Simulation summary

L12 TiPt3 in Pm-3m was studied in vdW-DF-cx, where its density of states within about 0.4 eV of the Fermi level equals 0.783 states/eV per atom.